Hf₂CS MAX phase by DFT-r2SCAN => crystallographic density Dx 11.22 g cm⁻³, energy relative to competing phases -46 meV/atom, cohesive energy of the solid 7.36 eV/atom, density of states at the Fermi energy 0.14 per eV per atom